clean TiN(100) surface, surface Ti atom (bonded to 5 N, and to O of the adsorbate; 0.1 Å below the adsorbate-free surface's top heavy atom; one of 2 alike) beside intact adsorbed tBuCOOH, surface coverage 0.86 nm⁻²; r²SCAN ΔSCF on r²SCAN+rVV10 geometries (remark: its lab check passed, but had no case like this; its calibration, in a metal, may not carry over; at best metastable, as a reacted form is lower); Ti 2p3/2 core-level binding energy (CLBE, Fermi-level reference, aligned to one measured peak) 454.83 eV